DFT results

Calculations on the reaction RhH(PF3)4* → Rh(PF3)4* + H* on Rh(111) precovered with 5.7 NH per nm² (1.57 nm² cell) with RPBE//rev-vdW-DF2 (remark: an adsorbed state may be short-lived; the reactant is unbound in this method, so this means little) yield an activation barrier from the adsorbed reactant of 0.12 eV.